According to PBEsol, Cs$_2$AgYBr$_6$ (space group P4/mmm) (33% unlike-species pairs, P4/mmm ordering) has a density ρ of 4.422 g/cm³ and a mean nearest-neighbour (NN) spacing of 2.916 angstrom.
According to PBE+D3(BJ), WNb$_3$S$_7$Se (space group P3m1) (+1% biaxial strain parallel to (0001), zero out-of-plane strain) has an E$_{strained}$ − E$_{unstrained}$ of 2.434 meV per atom and an average in-plane stress (σ$_{xx}$ + σ$_{yy}$)/2 (tensile > 0) of 2.363 GPa.
At the HSEsol level, CsRbMnHgF$_6$ (space group P4/nmm) shows a magnetization M of 0.30 μB per atom.
According to HSEsol, Al$_3$As$_2$PO$_{12}$ (space group C2) (uniaxial strain ε = +1.6% along [001]) has a calculated band gap of 5.91 eV.